First-principles data

* Ru3Al2Zr (P-3m1): PBEsol (remark: doubtful) mixing energy relative to ZrRu and AlRu in the Pm-3m structure -17.96 meV atom⁻¹
* VSr2O4, (001) film, slab thickness of about 13 Å: LDA net magnetization 0.1 μ_B/atom